Computed values

1. am-InGaZnO4, In atom (neighbours O at 2.04, 2.13, 2.19, 2.20 and 2.24 Å; nearest metal Ga at 3.13 Å; 2.39 Å from the defect) at an O vacancy (charge +1; the missing O was bonded to 1 In, 1 Ga and 2 Zn; nearest metals Ga at 1.9 Å, Zn at 2.3 Å, In at 2.4 Å, Zn at 2.4 Å and In at 3.6 Å): r2SCAN meta-GGA (remark: not checked against measurements; a learned potential made the glass; it may ionize in a larger cell; this method's Ga and In couplings were 30 to 70% too small in two measured radicals; the isotropic part lacks core polarization; this form is never the stable one in HSE06) Fermi contact term for ¹¹⁵In 175 MHz, ¹¹⁵In hyperfine coupling tensor principal component (smallest in magnitude) 169 MHz, intermediate-magnitude principal value of the ¹¹⁵In hyperfine tensor 170 MHz, principal value of A(¹¹⁵In) with the largest magnitude 187 MHz
2. methylated amorphous SiO2 (a model of SiOCH), with 2.8 Si-CH3 and 1.4 OH per nm², reaction [C2H3O2]* + RuCp2 → C5H5* + [C2H3O2]Ru(C5H5) (RuCp2 = bis(cyclopentadienyl)ruthenium) at a full inhibitor layer of acetic acid (bound by AcOH + OH* → C2H3O2* + H2O; 0.7 per nm²), 1.45 nm² cell: r²SCAN+rVV10 (remark: not checked against measurements; one patch of a glass that a learned potential made; the slab may have a lower form) overall energy change of reaction from isolated reactants to isolated products 2.81 eV